## rhombohedral Pb5STe4 in R-3m, under biaxial strain of +0.75% in the (11-20) plane
GFN1-xTB (tight binding) results
volume: 28.8 Å³/atom

## trigonal MoRuIrO6 in P3m1
PBEsol results
volume: 9.6 Å³/atom

## monoclinic Mg2PbSnTe4 in P2/m
PBEsol results
volume: 29.2 Å³/atom

## rhombohedral PdCu2In2 in R-3m
GAM results
volume: 17.2 Å³/atom